ordered MgSn0.5Ge0.5As2 (I-4) by HSE06 hybrid DFT → calculated direct gap E_g,dir 1.411 eV, directional harmonic mean hole mass ⟨1/m_h*⟩⁻¹ 0.216 m_e
BeTe (P42/mnm), +2% uniaxial strain along [110] by GGA-PBEsol → total (electronic + ionic) dielectric constant 8.3